Simulation summary

formula & space group & case & method & remark & total spin magnetic moment of the cell [μ_B] & maximum local spin moment [μ_B] \\
\hline
normal spinel magnesium aluminate & - & cobalt at the magnesium position (Co_Mg), substitution level 1/8 & TASK & - & 3.009 & 2.671 \\
orthorhombic Ga5AlP6 & Pmm2, No. 25 & neutral aluminum on the phosphorus site (Al_P) (site 2 of 4), 24-atom simulation cell & optB86b-vdW & doubtful & 0.280 & 0.021 \\